Computed values

- gaseous Ag(C2H4), name: (ethylene)silver: binary-encounter-Bethe (BEB) theory on G0W0 levels//ωB97X-D3(BJ) (remark: not checked against measurements) maximum total electron ionization cross section σ_max 12.1 Å², E(σ_max) for electron-impact ionization 72 eV
- mono-H-terminated Ge(111), one H per top-layer Ge, etch step I2(g) → I (on its neighbour I) + I (on the site's own Ge), with the surface's Ge-I parted (the first reaction of I2 near the Ge-Ge back bond of (*Ge)GeI3; once the site has reacted with 2 HI), A = 1.25 nm² per surface cell: RPBE//r²SCAN+rVV10 (remark: not checked against measurements) adsorption energy of the unreacted molecule (negative = exothermic) 0.01 eV, energy change from the separated reactants to the product 0.00 eV